Simulation summary

r²SCAN+rVV10 predicts that the band of the O-H stretch of weakly hydrogen-bonded OH bonded to Hf and Si (mixed with the O-H stretch of weakly hydrogen-bonded OH bonded to Si; one mode per cell) at the reacting site after the step O-HfBr3* + H → O-HfBr2* + HBr (earlier: HfBr4 binds at O-H and loses Br as HBr) on α-cristobalite SiO2(101) with 4.9 single silanols per nm² (1.6 nm² cell) (remark: the product may have lower forms) has a mean bond distance of the stretching bonds of 0.976 Å, a bond-projected interatomic force constant in Cartesian coordinates of 43.9 eV/Å², a relative weight of the specified vibration in the band of 54 % and a H-bond length d(H···O) of 2.20 Å.